Calculated properties

Within DFT (r2SCAN), Cl on the Si site in hafnium disilicide in Cmcm (4c silicon site, first neighbor another silicon atom 2.58 Å away) (remark: not checked against measurements) is found to have a formation energy relative to that of Cl's most stable site (extreme Hf-rich limit, where a native defect costs no energy) of 0.00 eV, a formation energy relative to that of Cl's most stable site (extreme Si-rich limit, where a native defect costs no energy) of 0.00 eV and a formation energy relative to that of Cl's most stable site (chemical potentials midway between their two extremes) of 0.00 eV. Within RPBE, Cl on the Si site in titanium disilicide in Cmcm (4c silicon site, first neighbor another silicon atom 2.38 Å away) (remark: not checked against measurements) is found to have a formation energy relative to that of Cl's most stable site (extreme Ti-rich limit, where a native defect costs no energy) of 0.00 eV, a formation energy relative to that of Cl's most stable site (extreme Si-rich limit, where a native defect costs no energy) of 0.00 eV and a formation energy relative to that of Cl's most stable site (chemical potentials midway between their two extremes) of 0.00 eV. Cl on Al's site in Al3Lu in Pm-3m was studied in DFT (r2SCAN) (remark: not checked against measurements), where its formation energy relative to that of Cl's most stable site (extreme Al-rich limit, where a native defect costs no energy) equals 0.59 eV, its formation energy relative to that of Cl's most stable site (extreme Lu-rich limit, where a native defect costs no energy) equals 0.00 eV and its formation energy relative to that of Cl's most stable site (chemical potentials midway between their two extremes) equals 0.00 eV. Within DFT (PBEsol), off-center Cl on the Al site in Pd$_2$Al$_3$ in P$\bar{3}$m1 (Al 2d site) (remark: not checked against measurements) is found to have a formation energy relative to that of Cl's most stable site (extreme Pd-rich limit, where a native defect costs no energy) of 0.70 eV, a formation energy relative to that of Cl's most stable site (extreme Al-rich limit, where a native defect costs no energy) of 2.11 eV and a formation energy relative to that of Cl's most stable site (chemical potentials midway between their two extremes) of 1.36 eV. Within RPBE, Cl on the Al site in Al$_5$Mo in R$\bar{3}$c (Al site, Wyckoff 12c) (remark: not checked against measurements) is found to have a formation energy relative to that of Cl's most stable site (extreme Al-rich limit, where a native defect costs no energy) of 1.18 eV, a formation energy relative to that of Cl's most stable site (extreme Mo-rich limit, where a native defect costs no energy) of 0.18 eV and a formation energy relative to that of Cl's most stable site (chemical potentials midway between their two extremes) of 0.18 eV. Off-center Cl on the Ta site in tantalum in Im$\bar{3}$m was studied in RPBE (remark: not checked against measurements), where its formation energy relative to that of Cl's most stable site equals 0.00 eV. Off-center Cl on the Ru site in ruthenium monosilicide in Pm$\bar{3}$m was studied in DFT (PBEsol) (remark: not checked against measurements), where its formation energy relative to that of Cl's most stable site (extreme Ru-rich limit, where a native defect costs no energy) equals 1.94 eV, its formation energy relative to that of Cl's most stable site (extreme Si-rich limit, where a native defect costs no energy) equals 0.00 eV and its formation energy relative to that of Cl's most stable site (chemical potentials midway between their two extremes) equals 0.39 eV. Within RPBE, off-center Cl on Ta's site in TaSi2 in P6222 (remark: not checked against measurements) is found to have a formation energy relative to that of Cl's most stable site (extreme Ta-rich limit, where a native defect costs no energy) of 4.41 eV, a formation energy relative to that of Cl's most stable site (extreme Si-rich limit, where a native defect costs no energy) of 0.00 eV and a formation energy relative to that of Cl's most stable site (chemical potentials midway between their two extremes) of 1.59 eV. Within RPBE, interstitial Cl in copper in Fm$\bar{3}$m (remark: not checked against measurements; may not be converged with the cell's size) is found to have a formation energy relative to that of Cl's most stable site of 2.13 eV. Substitutional Cl in ruthenium in P6$_3$/mmc was studied in DFT (r2SCAN) (remark: not checked against measurements), where its formation energy relative to that of Cl's most stable site equals 0.00 eV. Within DFT (r2SCAN), off-center Cl on the Rh site in rhodium silicide in Pnma (remark: not checked against measurements; may depend on the cell's size) is found to have a formation energy relative to that of Cl's most stable site (extreme Rh-rich limit, where a native defect costs no energy) of 4.53 eV, a formation energy relative to that of Cl's most stable site (extreme Si-rich limit, where a native defect costs no energy) of 0.00 eV and a formation energy relative to that of Cl's most stable site (chemical potentials midway between their two extremes) of 1.42 eV. Interstitial Cl in tantalum trialuminide in I4/mmm (tetragonal D0_22-ordered, space group I4/mmm (No. 139)) was studied in RPBE (remark: not checked against measurements; may not be converged with the cell's size), where its formation energy relative to that of Cl's most stable site (extreme Al-rich limit, where a native defect costs no energy) equals 4.59 eV, its formation energy relative to that of Cl's most stable site (extreme Ta-rich limit, where a native defect costs no energy) equals 2.77 eV and its formation energy relative to that of Cl's most stable site (chemical potentials midway between their two extremes) equals 3.58 eV. Interstitial Cl in scandium monosilicide in Cmcm was studied in DFT (PBEsol) (remark: not checked against measurements), where its formation energy relative to that of Cl's most stable site (extreme Sc-rich limit, where a native defect costs no energy) equals 3.23 eV, its formation energy relative to that of Cl's most stable site (extreme Si-rich limit, where a native defect costs no energy) equals 0.50 eV and its formation energy relative to that of Cl's most stable site (chemical potentials midway between their two extremes) equals 1.53 eV. Within DFT (r2SCAN), interstitial Cl in dizirconium silicide in I4/mcm (remark: not checked against measurements) is found to have a formation energy relative to that of Cl's most stable site (extreme Zr-rich limit, where a native defect costs no energy) of 4.16 eV, a formation energy relative to that of Cl's most stable site (extreme Si-rich limit, where a native defect costs no energy) of 0.77 eV and a formation energy relative to that of Cl's most stable site (chemical potentials midway between their two extremes) of 2.16 eV. Cl on the Al site in Ni$_2$Al$_3$ in P$\bar{3}$m1 (aluminum site, Wyckoff 1a) was studied in DFT (PBEsol) (remark: not checked against measurements), where its formation energy relative to that of Cl's most stable site (extreme Ni-rich limit, where a native defect costs no energy) equals 0.65 eV, its formation energy relative to that of Cl's most stable site (extreme Al-rich limit, where a native defect costs no energy) equals 2.17 eV and its formation energy relative to that of Cl's most stable site (chemical potentials midway between their two extremes) equals 1.41 eV. Within DFT (r2SCAN), Cl on the Al site in Os$_2$Al$_3$ in I4/mmm (aluminum site, Wyckoff 2a) (remark: not checked against measurements) is found to have a formation energy relative to that of Cl's most stable site (extreme Os-rich limit, where a native defect costs no energy) of 1.60 eV, a formation energy relative to that of Cl's most stable site (extreme Al-rich limit, where a native defect costs no energy) of 2.54 eV and a formation energy relative to that of Cl's most stable site (chemical potentials midway between their two extremes) of 1.60 eV.